Task: estimate the DFT (r2SCAN) result for SnZnTi6 (space group P-6m2).
Answer: C_abs/V of a small sphere in water (400–700 nm) 15 μm²/μm³ and C_abs/V of a small sphere in water (700–1350 nm) 4.8 μm²/μm³